DFT results

According to DFT-r2SCAN, plutonium rhodium hydride (PuRhH4) [Cmcm, no. 63] has a ΔHf of -0.48 eV atom⁻¹.
At the DFT-r2SCAN level, yttrium gallium sulfide (Y7GaS5) [Cmcm, no. 63] shows a ΔHf of -1.89 eV atom⁻¹.
At the DFT-r2SCAN level, intermetallic VRh4Zn2Sn [P4/mmm, no. 123] shows a ΔHf of -0.50 eV atom⁻¹.
At the r2SCAN+rVV10 level, calcium silver tin selenide (CaAgSn2Se4) [P2/m, no. 10] shows a ΔHf of -0.81 eV atom⁻¹.
According to DFT-r2SCAN, Zr3PdPt2ZnGa2 [Amm2, no. 38] has a ΔHf of -0.94 eV atom⁻¹.
At the DFT-r2SCAN level, sodium scandium neptunium selenide (Na3Sc2NpSe6) [C2/m, no. 12] shows a ΔHf of -1.81 eV atom⁻¹.
According to DFT-r2SCAN, Ba2Au3Sn5 [C2/c] has a ΔHf of -0.60 eV atom⁻¹.
According to DFT-r2SCAN, cerium cobalt boride (CeCo4B4) [P4_2/nmc, no. 137] has a ΔHf of -0.39 eV atom⁻¹.
According to r2SCAN+rVV10, lanthanum actinium antimonide (La2AcSb3) [Immm, no. 71] has a ΔHf of -1.50 eV atom⁻¹.
According to DFT-r2SCAN, intermetallic Ba2Ni4Ga3Sn [P-4m2, no. 115] has a ΔHf of -0.29 eV atom⁻¹.
At the DFT-r2SCAN level, intermetallic HfNbMoZn [P4mm, no. 99] shows a ΔHf of -0.16 eV atom⁻¹.
According to DFT-r2SCAN, cesium rhodium fluoride (CsRh2F7) [C2/c, no. 15] has a ΔHf of -2.08 eV atom⁻¹.